When Fr₄ClBr₃ [Pm-3m] is calculated with DFT (PBEsol), the ΔEf is -1.83 eV/atom.